## amorphous mixed oxide of indium, gallium and zinc in the atomic proportions 3:1:2, In atom (bonded to 6 O; 3.81 Å from the defect) at an O vacancy holding one H (charge +1; as H on metal; the missing O was bonded to 2 In, 1 Ga and 1 Zn; nearest metals In at 2.0 Å, In at 2.2 Å, Ga at 2.3 Å, Zn at 2.9 Å and Ga at 3.3 Å)
HSE06 on r²SCAN geometries results
remark: such values missed their lab check, which had only other elements; a learned potential made the glass
quadrupole coupling C_Q of ¹¹⁵In: 416 MHz

## a-InGaZnO4 at a low density of 5.53 g/cm³, In atom (with a share of the trapped electrons; neighbours O at 2.06 and 2.14 Å; nearest metal Zn at 2.56 Å; 2.48 Å from the defect) at an O vacancy holding one H (charge -1; as H on metal; the missing O was bonded to 2 In and 1 Ga; nearest metals Ga at 2.0 Å, In at 2.6 Å, In at 2.9 Å, Ga at 2.9 Å and Zn at 3.3 Å)
HSE06 on r²SCAN geometries results
remark: such values missed their lab check, which had only other elements; a learned potential made the glass; metals trap two of the electrons, and in HSE06 such forms are almost never as stable as charge +1
quadrupole coupling C_Q of ¹¹⁵In: -591 MHz
field-gradient asymmetry η: 0.85

## amorphous mixed oxide of indium, gallium and zinc in the atomic proportions 1:3:2, In atom (bonded to 6 O at 2.06 to 2.43 Å), undefected host, quenched structure no. 4
LAK on r²SCAN geometries results
remark: such values missed their lab check, which had only other elements; a learned potential made the glass
quadrupole coupling C_Q of ¹¹⁵In: -271 MHz

## indium gallium oxide (amorphous, 3 In per 1 Ga), In atom (bonded to 5 O; 3.26 Å from the defect) at an O vacancy holding two H (charge 0; as two H on metals; the missing O was bonded to 3 In; nearest metals In at 1.9 Å, In at 2.1 Å, In at 2.1 Å, In at 3.7 Å and In at 3.7 Å)
LAK on r²SCAN geometries results
remark: such values missed their lab check, which had only other elements; a learned potential made the glass
quadrupole coupling C_Q of ¹¹⁵In: 204 MHz

## indium gallium oxide (amorphous, 1 In per 1 Ga), In atom (bonded to 5 O; to 6 O without the defect; 2.55 Å from the defect) at an O vacancy (charge 0; the missing O was bonded to 4 In; nearest metals In at 1.7 Å, In at 2.1 Å, In at 2.5 Å, In at 2.6 Å and Ga at 3.8 Å)
HSE06 on r²SCAN geometries results
remark: such values missed their lab check, which had only other elements; a learned potential made the glass; includes a lasting rearrangement of the glass
quadrupole coupling C_Q of ¹¹⁵In: 312 MHz

## indium zinc oxide (amorphous, 5 In per 1 Zn), In atom (bonded to 6 O at 2.12 to 2.41 Å), undefected host, quenched structure no. 1
DFT-r2SCAN results
remark: such values missed their lab check, which had only other elements; a learned potential made the glass
quadrupole coupling C_Q of ¹¹⁵In: -217 MHz
field-gradient asymmetry η: 0.71

## indium zinc oxide (amorphous, 1 In per 2 Zn), In atom (bonded to 5 O; 3.45 Å from the defect) at interstitial H (charge -1; as H on metal; nearest metals Zn at 1.6 Å, Zn at 1.8 Å, Zn at 2.3 Å, Zn at 3.1 Å and In at 3.3 Å)
LAK on r²SCAN geometries results
remark: such values missed their lab check, which had only other elements; a learned potential made the glass; usually not the lowest form at this charge; includes a lasting rearrangement of the glass
quadrupole coupling C_Q of ¹¹⁵In: 253 MHz

## amorphous In-Zn oxide (In:Zn = 2:1), In atom (neighbours O at 2.05, 2.15, 2.17 and 2.24 Å; H at 1.92 Å; nearest metal In at 3.11 Å; 1.92 Å from the defect) at an O vacancy holding one H (charge -1; as H on metal; the missing O was bonded to 3 In; nearest metals In at 2.0 Å, In at 2.0 Å, In at 2.2 Å, In at 3.3 Å and In at 3.8 Å)
LAK on r²SCAN geometries results
remark: such values missed their lab check, which had only other elements; a learned potential made the glass; the structure isn't a minimum in HSE06; it may ionize in a larger cell; metals trap two of the electrons, and in HSE06 such forms are almost never as stable as charge +1; includes a lasting rearrangement of the glass
quadrupole coupling C_Q of ¹¹⁵In: -182 MHz
field-gradient asymmetry η: 0.80

## amorphous mixed oxide of indium, gallium and zinc in the atomic proportions 10:1:1, In atom (bonded to 6 O; 3.24 Å from the defect) at interstitial H (charge -1; as a hydroxyl; nearest metals In at 2.6 Å, Ga at 2.7 Å, In at 2.7 Å, In at 2.7 Å and In at 2.8 Å)
HSE06 on r²SCAN geometries results
remark: such values missed their lab check, which had only other elements; a learned potential made the glass; it may ionize in a larger cell; metals trap two of the electrons, and in HSE06 such forms are almost never as stable as charge +1
quadrupole coupling C_Q of ¹¹⁵In: 244 MHz

## amorphous In-Ga-Zn oxide (In:Ga:Zn = 4:2:3), In atom (bonded to 6 O; to 5 O without the defect; 3.93 Å from the defect) at interstitial H (charge -1; as H on metal; nearest metals In at 1.9 Å, In at 1.9 Å, Zn at 3.5 Å, Zn at 3.5 Å and In at 3.6 Å)
LAK on r²SCAN geometries results
remark: such values missed their lab check, which had only other elements; a learned potential made the glass; usually not the lowest form at this charge; includes a lasting rearrangement of the glass; the sign means little, as η is near 1
quadrupole coupling C_Q of ¹¹⁵In: -95 MHz

## amorphous In-Ga-Zn oxide (In:Ga:Zn = 2:1:1), In atom (bonded to 6 O at 2.10 to 2.29 Å), defect-free, quenched sample 6
DFT-r2SCAN results
remark: such values missed their lab check, which had only other elements; a learned potential made the glass
quadrupole coupling C_Q of ¹¹⁵In: 130 MHz
field-gradient asymmetry η: 0.62

## amorphous mixed oxide of indium, gallium and zinc in the atomic proportions 4:1:1, In atom (bonded to 6 O at 2.09 to 2.35 Å), undefected host, quenched structure no. 3
DFT-r2SCAN results
remark: such values missed their lab check, which had only other elements; a learned potential made the glass
quadrupole coupling C_Q of ¹¹⁵In: -253 MHz
field-gradient asymmetry η: 0.42

## amorphous In-Zn oxide (In:Zn = 1:3), In atom (bonded to 5 O; to 6 O without the defect; 2.67 Å from the defect) at interstitial H (charge -1; as H on metal; nearest metals Zn at 1.7 Å, Zn at 1.8 Å, In at 2.7 Å, Zn at 2.7 Å and Zn at 2.9 Å)
LAK on r²SCAN geometries results
remark: such values missed their lab check, which had only other elements; a learned potential made the glass; usually not the lowest form at this charge
quadrupole coupling C_Q of ¹¹⁵In: -265 MHz

## non-crystalline In2O3, In atom (bonded to 6 O at 2.09 to 2.41 Å), undefected host, quenched structure no. 1
HSE06 on r²SCAN geometries results
remark: such values missed their lab check, which had only other elements; a learned potential made the glass
quadrupole coupling C_Q of ¹¹⁵In: 277 MHz

## amorphous mixed oxide of indium, gallium and zinc in the atomic proportions 3:2:1, In atom (bonded to 5 O at 2.08 to 2.19 Å), undefected host, quenched structure no. 1
r²SCAN with semicore states results
remark: such values missed their lab check, which had only other elements; a learned potential made the glass
quadrupole coupling C_Q of ¹¹⁵In: 206 MHz

## amorphous mixed oxide of indium, gallium and zinc in the atomic proportions 2:1:2, In atom (bonded to 6 O at 2.12 to 2.26 Å), undefected host, quenched structure no. 3
r²SCAN with semicore states results
remark: such values missed their lab check, which had only other elements; a learned potential made the glass
quadrupole coupling C_Q of ¹¹⁵In: -100 MHz